Crystal  Symmetry  Functional  Result
Sb2 Sn1 Ti4  I4̄2d, no. 122  DFT-r2SCAN  ρλ product along the least favorable axis 47.1 ×10⁻¹⁶ Ω m²
Al1 Ca6 Mg1  I4/mmm, no. 139  DFT-r2SCAN  n(Al 3p) per atom summed over filled states 3.6; occupied Al 3p band center relative to the Fermi level -1.18 eV
Ag1 Ga1 O2  R3m, no. 160  r2SCAN shifted to the HSE06 gap  theoretical onset–gap separation (E_onset − E_gap) 0.81 eV; photon energy at which the direct absorption coefficient reaches 10 μm⁻¹ 3.67 eV; 589 nm absorption coefficient due to k-conserving transitions 0.00 per μm; ideal solar cell efficiency for a 0.5 μm thick absorber with direct absorption only 6.3 %
Fe1 Hf4 Ni1  I422, no. 97  DFT-r2SCAN  Hf-5d N(EF) per eV per Hf atom 0.90; Fe-3d N(EF) per eV per Fe atom 0.89; Ni-3d N(EF) per eV per Ni atom 0.50